Simulation summary

diffusion of the Si vacancy along the (211) twin boundary in C11b WSi2
functional: GGA-PBEsol
remark: not checked against measurements
segregation energy from the same defect in bulk WSi2 (negative if bound): -0.62 eV

diffusion of the interstitial O along the coincidence interface of tetragonal WSi2(110) with Ta-terminated WC-type TaN(0001), matched at 4:9 surface cells, rotated by 0.2°, TaN strained by 3.1% and 2.3%
functional: r²SCAN
remark: this method missed its lab check; an idealized interface
segregation energy from the same defect in bulk WSi2 (negative if bound): -4.42 eV